Computed values

[r²SCAN] YNaSSe(11-20) slab [R3m], film 6.0 angstroms in thickness: calculated min. direct gap = 1.886 eV
[HSE06] ordered AlP₀.₂₅As₀.₂₅Sb₀.₅(010) slab [Cm], film 8.3 angstroms in thickness: E_surf = 0.67 J/m2
[r2SCAN+D4] AgSr₅O₆(010) slab [C2/m], film 10.5 angstroms in thickness: E_surf = 1.31 J/m2
[HSE06] InGaTe2 [I4/mcm], (101) surface, 5.2 Å film: calculated VBM–CBM gap = 0.78 eV
[GAM] Nb2N3 [Pnma]: N(E) within ~0.4 eV of EF = 0.304 states/eV per atom
[PBEsol] ordered Cd₀.₂Hg₀.₂Zn₀.₆S [Pm]: ΔHf = -0.61 eV/atom
[PBEsol] Cu₂CoTi₂ [I4/mmm]: N(E) within ~0.4 eV of EF = 0.996 states/eV per atom
[r²SCAN] D022 Pd₃Ta, platinum-for-palladium substitution (site 2 of 2), site fraction 1/27: N(E) within ~0.4 eV of EF = 0.366 states/eV per atom